Q: What does HSE06 give for Pd3PtSi8 (Pm-3m)?
A: The ΔHf is -0.29 eV per atom.

Task: estimate the MS1 result for Hf2PdAl3 (R-3m) (remark: doubtful: it includes the strain energy of another functional's geometry).
Answer: ΔHf -0.67 eV per atom

Task: estimate the PBEsol result for NaBe4As3 (P4/mmm).
Answer: ΔHf -0.19 eV per atom

Q: What does PBEsol give for Zr4SeS (P-6m2)?
A: The ΔHf is -1.04 eV per atom.

Q: What does PBEsol give for Mg2Pd3As (R-3m)?
A: The ΔHf is -0.59 eV per atom.

Task: estimate the PBEsol result for InAl3N3P (Pm).
Answer: ΔHf -0.77 eV per atom

Q: What does PBEsol give for NiCo3 (Pm-3m)?
A: The ΔHf is 0.00 eV per atom.

Q: What does AM05 give for Sr2YLaIr (P4/mmm)?
A: The ΔHf is 0.07 eV per atom.